First-principles data

Ag5Cu3 [R3m, No. 160] / PBEsol / softest optical mode frequency at q = 0 (negative if unstable) 33.74 1/cm
W2MoReS8 [Imm2, No. 44], Ta at the W position, sublattice concentration 1/4 / rev-vdW-DF2 (remark: doubtful: it includes the strain energy of another functional's geometry) / ΔE_sub -1.13 eV
AgInGeS4 [I-4, No. 82], Sn at the In position, sublattice concentration 1/5 / HSE06 / calculated largest energy gap near the Fermi level 1.262 eV / calculated energy gap between occupied and unoccupied states 0.487 eV / M_tot per cell 1 μ_B / maximum spin magnetic moment on a single atom 0.179 μ_B
KTlTe5 [Cm], Pb substituting for Tl, 1 in 4 / r2SCAN / calculated energy gap between occupied and unoccupied states 0.000 eV